Computed values

amorphous SiO$_{2}$ bearing 4.1 OH per nm², with adsorbed HfCl$_{4}$, molecular adsorption, coverage 0.69 nm⁻² by ωB97M-V//r²SCAN+rVV10 (remark: the same calculation in r2SCAN+rVV10 missed its lab check; distant slab atoms move, so it may depend on the cell's size; one small patch, and a learned potential made the glass; the surface is metastable, as it has a lower form) → energy of adsorption, negative when adsorption is favorable -1.44 eV